Simulation summary

At the HSE06 level, S_N defect in a freestanding h-BN monolayer (remark: depends on the cell's size; not checked against measurements) shows a formation energy when neutral (from α-S and N2 gas) of 4.93 eV.
At the HSE06 on r2SCAN geometries (VASP) level, N solute atom at an Ge lattice site, coherent TB on (111), in Ge (#227) (charge q = +1, vs. the same site in the bulk crystal) (remark: not checked against measurements) shows a site energy (1.2 Å from the fault's middle, in hexagonal stacking) of -0.024 eV and a site energy (2.1 Å from the fault's middle, in cubic stacking) of -0.036 eV.
At the PBE0-D3(BJ)//ωB97X-D3(BJ) level, the gas-phase dissociative ionization e⁻ + ZrF4(NHMe2) → ZrF3(NHMe2)⁺ + F + 2 e⁻ (remark: not checked against measurements) shows a thermochemical threshold energy at 0 K of 12.24 eV.
According to PBEsol on HSE06 geometries, Ga-site Fe adjacent to a vacant Ga site in GaN (charge -3, spin 5/2, about C1 symmetry, nucleus: Fe with 4 N at 1.83 to 2.03 Å, part of the defect and with the most spin) has a net spin on the atom (in its Voronoi cell) of 3.760 electrons.
At the r2SCAN+rVV10 level, w-AlN:Sc with Sc at 25% of cation sites ((0001)-oriented film at -1% epitaxial strain, biaxial, one Al$_{36}$Sc$_{12}$N$_{48}$ special quasirandom structure, uniform switching through the hexagonal layered (h-BN-type) phase) (remark: this method missed its lab check; real films switch at far lower fields) shows an intrinsic coercive field from the path's steepest slope (forward) of 31.5 MV/cm and an intrinsic coercive field from the path's steepest slope (backward) of 30.9 MV/cm.
At the HSE06 + Boltzmann transport with a constant mean free path level, Bi2Te3-type In2Te3 (R-3m) (r2SCAN structure) (remark: the same calculation in r2SCAN missed its lab check; without dispersion, so weakly bound layers or chains may lie too far apart; so anisotropic that a polycrystal's value can lie far from the mean) shows an ordinary weak-field Hall coefficient at 295 K (negative if electron-like) (field along a) of -0.524 ×10⁻¹⁰ m³/C, an ordinary weak-field Hall coefficient at 295 K (negative if electron-like) (field along c) of -23.0 ×10⁻¹⁰ m³/C and an ordinary weak-field Hall coefficient at 295 K (negative if electron-like) (averaged over directions) of -8.01 ×10⁻¹⁰ m³/C.
At the ωB97X-D3(BJ) level, the transition state of the gas-phase oxidative addition IrCp(CO) + H2O → IrHCp(OH)(CO) (triplet pathway) shows a magnitude of the imaginary frequency of 115 cm-1, a total Hirshfeld charge on the first reactant's atoms of 0.14 e and a net spin population on the first reactant's atoms of 1.12.
At the HSE06 (relaxed in HSE06) level, Cl on O's site in amorphous InGaZnO4 of low density (4.75 g/cm³) (at an O site originally bonded to Ga at 1.81 Å, In at 2.05 Å, In at 2.21 Å) (remark: a learned potential made the glass; not checked against measurements; one site in one model; may include the glass's own relaxation; the ion has left its site, so it's more like an interstitial near a neutral vacancy) shows a transition level below conduction band (+1/-1) of 0.28 eV.